Within r2SCAN meta-GGA, tetragonal silver(I,III) oxide (AgO) (P42/mmc, tetragonal) is found to have a number of 4d electrons per silver atom in filled states of 9.4, an occupied Ag 4d band centre relative to EF of -4.07 eV, a number of 2p electrons per oxygen atom in filled states of 5.0 and an occupied O 2p band centre relative to EF of -4.23 eV.
Within r2SCAN+rVV10, CrNb2S6 (C2/m) is found to have a number of 3d electrons per chromium atom in filled states of 4.8, an occupied Cr 3d band centre relative to EF of -2.87 eV, a number of 4d electrons per niobium atom in filled states of 3.9, a number of 3p electrons per sulfur atom in filled states of 4.4 and an occupied S 3p band centre relative to EF of -3.55 eV.
Within r2SCAN meta-GGA, tetragonal Ti3MnPt12 (P4/mmm, tetragonal) is found to have a number of 3d electrons per titanium atom in filled states of 2.7, an occupied Ti 3d band centre relative to EF of -3.17 eV, a number of 3d electrons per manganese atom in filled states of 5.4, an occupied Mn 3d band centre relative to EF of -2.87 eV, a number of 5d electrons per platinum atom in filled states of 8.9 and an occupied Pt 5d band centre relative to EF of -3.79 eV.
rhombohedral Y2SnSe (R-3m, rhombohedral) was studied in r2SCAN+rVV10, where its number of 4p electrons per selenium atom in filled states equals 4.7 and its occupied Se 4p band centre relative to EF equals -4.44 eV.